crystal & symmetry & system & method & remark & formation energy [eV] \\
\hline
In2PSb & P3m1 & neutral Sb interstitial, 36-atom cell, from the pure elements & r2SCAN & doubtful & 2.35 \\